{"formula": "orthorhombic F2 K3 Rb3 Te2", "sg": "Fmmm, No. 69", "xc": "PBEsol", "hole mass (harmonic mean over directions) [m_e]": 0.593, "shear modulus (Hill average) [GPa]": 13.67, "Young's modulus (Hill average) [GPa]": 33.76, "highest zone-centre vibration of the computed cell [cm⁻¹]": 232.5, "energy of mixing from Rb3TeF and K3TeF in the Pm-3m structure [meV/atom]": 7.183, "Poisson's ratio (Hill average)": 0.235}
{"formula": "tetragonal Ca1 Cl4 Cu2", "sg": "P-42m, No. 111", "xc": "r2SCAN", "remark": "doubtful", "hole mass (harmonic mean over directions) [m_e]": 2.892}
{"formula": "CsRbSeF6", "sg": "P3m1", "xc": "PBEsol", "remark": "doubtful", "hole mass (harmonic mean over directions) [m_e]": 6.884}
{"formula": "cubic I6 In1 Lu1 Rb2", "sg": "Fm-3m, No. 225", "xc": "HLE16", "hole mass (harmonic mean over directions) [m_e]": 0.582}